Al(CH3)2F(ads) on RuAl(110) with Al/Ru termination by detailed balance with unit sticking on rev-vdW-DF2 (remark: this method missed its lab check on binding energies; some starts fell apart, so it may be short-lived) → log10 k_des (s⁻¹) at 200 °C -0.6, log10 k_des (s⁻¹) at 300 °C 2.6, log10 k_des (s⁻¹) at 400 °C 4.8
AlHCl2 adsorbed on Al-terminated NiAl(100) by detailed balance with unit sticking on RPBE//rev-vdW-DF2 (remark: the same calculation in rev-vdW-DF2 missed its lab check on binding energies) → log10 k_des (s⁻¹) at 200 °C -1.3, log10 k_des (s⁻¹) at 300 °C 1.9, log10 k_des (s⁻¹) at 400 °C 4.0
Ni(iPr-dad)2 adsorbed on Ni/Si-terminated NiSi(010) (axes b < a < c), iPr-dad: 1,4-diisopropyl-1,4-diazabutadiene by detailed balance with unit sticking on rev-vdW-DF2 (remark: this method missed its lab check on binding energies) → log10 k_des (s⁻¹) at 200 °C -14.0, log10 k_des (s⁻¹) at 300 °C -7.9, log10 k_des (s⁻¹) at 400 °C -3.7
AlH3(N(CH3)3) adsorbed on Pt(111) by detailed balance with unit sticking on rev-vdW-DF2 (remark: this method missed its lab check on binding energies) → log10 k_des (s⁻¹) at 200 °C 10.4, log10 k_des (s⁻¹) at 300 °C 11.3, log10 k_des (s⁻¹) at 400 °C 11.8
NiCl2 adsorbed on the Al-terminated Ni2Al3(10-11) surface by detailed balance with unit sticking on r2SCAN+rVV10//rev-vdW-DF2 (remark: the same calculation in rev-vdW-DF2 missed its lab check on binding energies) → log10 k_des (s⁻¹) at 200 °C -39.6, log10 k_des (s⁻¹) at 300 °C -29.8, log10 k_des (s⁻¹) at 400 °C -22.9
AlH2I adsorbed on Al/Cu-terminated θ-CuAl2(101) by detailed balance with unit sticking on RPBE//rev-vdW-DF2 (remark: the same calculation in rev-vdW-DF2 missed its lab check on binding energies) → log10 k_des (s⁻¹) at 200 °C 6.4, log10 k_des (s⁻¹) at 300 °C 8.2, log10 k_des (s⁻¹) at 400 °C 9.5
cyclo[CH2CH2CH2CH2CH2] adsorbed on the mixed Mo/Si termination of tetragonal-phase MoSi2(110) by detailed balance with unit sticking on optB88-vdW//rev-vdW-DF2 (remark: the same calculation in rev-vdW-DF2 missed its lab check on binding energies) → log10 k_des (s⁻¹) at 200 °C 9.0, log10 k_des (s⁻¹) at 300 °C 10.2, log10 k_des (s⁻¹) at 400 °C 11.0
CH4 adsorbed on Sc/Si-terminated ScSi(010) (axes c < a < b) by detailed balance with unit sticking on rev-vdW-DF2 (remark: this method missed its lab check on binding energies) → log10 k_des (s⁻¹) at 200 °C 11.2, log10 k_des (s⁻¹) at 300 °C 11.4, log10 k_des (s⁻¹) at 400 °C 11.6
Al(CH3CH(CH2)CH3)Cl2* on D0₂₃-ZrAl3(110) (Al-terminated) by detailed balance with unit sticking on optB88-vdW//rev-vdW-DF2 (remark: the same calculation in rev-vdW-DF2 missed its lab check on binding energies) → log10 k_des (s⁻¹) at 200 °C -3.9, log10 k_des (s⁻¹) at 300 °C -0.1, log10 k_des (s⁻¹) at 400 °C 2.6
CO2(ads) on Ti5Si3(0001) with Si/Ti termination by detailed balance with unit sticking on r2SCAN+rVV10//rev-vdW-DF2 (remark: the same calculation in rev-vdW-DF2 missed its lab check on binding energies; run without spin, with rev-vdW-DF2's change with spin added; the program warned about an electronic state) → log10 k_des (s⁻¹) at 200 °C -9.5, log10 k_des (s⁻¹) at 300 °C -5.0, log10 k_des (s⁻¹) at 400 °C -1.9
surface-bound cyclo-C(CH3)(SiI3)CHCHCHCH on Si-terminated, (210)-oriented HfSi (unit cell with b < c < a) by detailed balance with unit sticking on optB88-vdW//rev-vdW-DF2 (remark: the same calculation in rev-vdW-DF2 missed its lab check on binding energies; an adsorbate has partly split; some starts fell apart, so it may be short-lived) → log10 k_des (s⁻¹) at 200 °C -7.1, log10 k_des (s⁻¹) at 300 °C -2.6, log10 k_des (s⁻¹) at 400 °C 0.5
adsorbed AlCl3 on Ni(111) by detailed balance with unit sticking on RPBE//rev-vdW-DF2 (remark: the same calculation in rev-vdW-DF2 missed its lab check on binding energies; some starts fell apart, so it may be short-lived) → log10 k_des (s⁻¹) at 200 °C 9.7, log10 k_des (s⁻¹) at 300 °C 10.7, log10 k_des (s⁻¹) at 400 °C 11.4
cyclo[CH(CH2CH3)CH2CH2CH2CH2] adsorbed on Ir(100) by detailed balance with unit sticking on optB88-vdW//rev-vdW-DF2 (remark: the same calculation in rev-vdW-DF2 missed its lab check on binding energies) → log10 k_des (s⁻¹) at 200 °C 5.7, log10 k_des (s⁻¹) at 300 °C 7.6, log10 k_des (s⁻¹) at 400 °C 9.0
TiCpCl3 adsorbed on Si/Ti-terminated C54-TiSi2(131) (axes a < b < c) by detailed balance with unit sticking on RPBE//rev-vdW-DF2 (remark: the same calculation in rev-vdW-DF2 missed its lab check on binding energies; some starts fell apart, so it may be short-lived) → log10 k_des (s⁻¹) at 200 °C 8.9, log10 k_des (s⁻¹) at 300 °C 10.4, log10 k_des (s⁻¹) at 400 °C 11.5